Calculations on La2Cu2O5 (Pbam) (-1.2% biaxial strain in the (001) plane) with PBEsol+DMFT yield a maximum long-time d-shell magnetic moment in the paramagnetic phase of 0.775 Bohr magnetons and a highest instantaneous on-site magnetic moment of the d electrons of 0.920 Bohr magnetons.
Calculations on orthorhombic AgCNS (Pnnm) (+1% uniaxial strain along [001]) with evGW0@r2SCAN yield a calculated Eg (direct) of 4.029 eV.